Computed values

r²SCAN+rVV10 predicts that VPS4 [C2/m] has an average electron effective mass of 0.39 m0.
DFT (r2SCAN) predicts that 1212-type TlSr2YCu2O7 has an average electron effective mass of 1.10 m0.